DFT results

DFT-HSE06 predicts that Nᵢ in baddeleyite (zirconia) (charge +2, spin 1/2, about C1 symmetry, nucleus: Zr with 7 O at 2.04 to 2.46 Å, 3.3 Å from the atom with the most spin) (remark: the isotropic part is numerically unsure by about 3 MHz; the isotropic part lacks core polarization) has an isotropic ⁹¹Zr HFCC of -7.00 MHz.

DFT-HSE06 predicts that the V_Hf–V_O center in HZO [#7] (polar orthorhombic phase, Hf and Zr in alternate (001) planes, charge -1, spin 1/2, on the O site with 2 Hf and 1 Zr at a mean 2.11 Å, about C1 symmetry, nucleus: Zr with 7 O at 2.10 to 2.25 Å, 2.1 Å from the atom with the most spin) (remark: this charge is never the stable one; the isotropic part is numerically unsure by about 3 MHz; the isotropic part lacks core polarization) has an isotropic ⁹¹Zr HFCC of 10.5 MHz.